DFT (PBEsol) gives a neutral tellurium vacancy (V$_{Te}$) (next to 1 La and 5 Y) in LaY$_{3}$Te$_{4}$ in Cmmm (48-atom supercell, referenced to the pure elements) a ΔE$_{f}$ of 3.52 eV.
r2SCAN+SOC gives a neutral yttrium vacancy (V$_{Y}$) (site 2 of 2) in CaY$_{3}$Si$_{8}$ in P$\bar{4}$m2 (48-atom supercell, referenced to the pure elements) (remark: doubtful: it includes the strain energy of another functional's geometry) a ΔE$_{f}$ of 3.14 eV.
hybrid DFT (HSE06) predicts that a zirconium monogermanide(010) slab in Cmcm (5.0 Å thin film) has a calculated E$_{g}$ of 0.00 eV. As measured, bulk ZrGe (Pnma) has a band gap of 0 eV (metallic, no gap).
DFT (r2SCAN) predicts that Hf$_{3}$Ir$_{5}$ in Pbam has a length of lattice vector a of 5.620 Å, a b-axis lattice constant of 11.15 Å, a c-axis lattice parameter of 4.179 Å, a density of 18.98 g/cc, a mean nearest-neighbour distance of 2.731 Å and a mean bond length at the Hf site for 12-fold coordination of 2.876 Å.
HSEsol predicts that a BaAuSbTe$_{3}$(010) slab in P2$_{1}$/m (8.9 Å thin film) has a calculated E$_{g}$ of 1.25 eV.
hybrid DFT (HSE06) predicts that a RaSr$_{2}$F$_{6}$(100) slab in I4/mmm (6.3 Å thin film) has a valence band maximum below the vacuum level of 7.54 eV.
DFT-LDA gives a Sr$_{5}$Si$_{4}$(010) slab in C2/m (7.2 Å thin film) (remark: doubtful: it includes the strain energy of another functional's geometry) a surface energy σ of 1.09 J m⁻².
SG4 predicts that a neutral selenium vacancy (V$_{Se}$) (site 2 of 3) in NaPSe$_{3}$ in P$\bar{1}$ (30-atom supercell, referenced to the pure elements) has a ΔE$_{f}$ of 0.63 eV.
DFT-LDA gives La$_{6}$AlCrO$_{2}$ in Fm$\bar{3}$m (remark: doubtful: it includes the strain energy of another functional's geometry) a ΔE$_{mix}$ vs. Pm$\bar{3}$m La$_{3}$AlO and Pm$\bar{3}$m La$_{3}$CrO of 15.48 meV per atom.
PBEsol+DMFT gives Ir$_{2}$Ni in I4/mmm a max. long-lived d moment (PM state) of 0.120 μB, a max. d-shell μ$_{inst}$ of 1.062 μB and an effective mass enhancement of 1.174.
DFT (r2SCAN) predicts that LiSr$_{2}$RuO$_{6}$ in Fm$\bar{3}$m has a length of lattice vector a of 7.793 Å.
DFT-LDA gives Re substituting for Ta in β-TaNO in P21/c (1 in 8) a total spin moment m$_{s}$ of the cell of 1.999 μB and a highest spin magnetic moment among all atomic sites of 1.163 μB.
DFT-LDA gives TiNi$_{2}$Cu in Pmmn (remark: doubtful: it includes the strain energy of another functional's geometry) an enthalpy of formation of -0.36 eV/atom.
PET-OMat-S (machine-learned potential) predicts that Ti$_{6}$Sn$_{2}$Pt in P$\bar{6}$2m has a G$_{H}$ of 47.42 GPa, a Young's modulus (Voigt–Reuss–Hill average) of 125.5 GPa, an elastic stiffness constant C$_{11}$ of 190.8 GPa, an elastic stiffness constant C$_{12}$ of 93.84 GPa, an elastic stiffness constant C$_{13}$ of 97.49 GPa and an elastic stiffness constant C$_{33}$ of 128.1 GPa.
DFT (PBEsol) gives ScPtIn$_{2}$ in Cmcm an electronic DOS in a window of about ±0.2 eV centered on the Fermi energy of 0.439 states/eV per atom, a G$_{H}$ of 31.77 GPa, a Young's modulus (Voigt–Reuss–Hill average) of 86.95 GPa, a Poisson's ratio (Hill) of 0.368, a longitudinal acoustic velocity (polycrystalline average) of 3.974 km s⁻¹ and a transverse acoustic velocity v$_{T}$ in polycrystalline form of 1.815 km s⁻¹.
HISS gives a neutral vanadium vacancy (Vac$_{V}$) in ordered Hf$_{0.5}$Ti$_{0.5}$V$_{4}$Si$_{3}$ in C2 (32-atom supercell) an electronic DOS in a window of about ±0.4 eV centered on the Fermi energy of 0.462 states/eV per atom.